Simulation summary

trigonal Sn2Pb4SeTe5 (P3m1, no. 156) was studied in DFT-r2SCAN (remark: doubtful), where its reciprocal of the direction-averaged inverse hole effective mass equals 0.106 m₀.